Computed values

PBEsol ΔSCF on r2SCAN+rVV10 geometries run on pristine W(110), surface W atom (bonded to 10 W, and to F of the adsorbate; level with the adsorbate-free surface's top heavy atom; one of 2 alike) beside reacted CF2 (split into CF (on W) and F (on W)), coverage = 0.88/nm2 (remark: its lab check passed, but had no case like this; other products may be lower) finished: W 4f7/2 core-level binding energy (CLBE, Fermi-level reference, aligned to one measured peak) = 31.38 eV, W 4f7/2 binding energy shift relative to the substrate peak = -0.01 eV